Calculated properties

We ran DFT (PBEsol) on Tl2Se (space group #164) and found that its volume is 30.8 Å³/atom.